Computed values

LDA run on Ca2MgHg4Ga3 (P-4m2) (remark: doubtful: it includes the strain energy of another functional's geometry) finished: formation energy per atom = -0.47 eV/atom
PBEsol run on Y3ScS4 (Pm-3m) finished: formation energy per atom = -2.11 eV/atom
PBEsol run on MgZrTe2 (P63/mmc) finished: formation energy per atom = -0.83 eV/atom
HSE06 run on SnPb9Si2 (P-4m2) (remark: doubtful: it includes the strain energy of another functional's geometry) finished: formation energy per atom = 0.32 eV/atom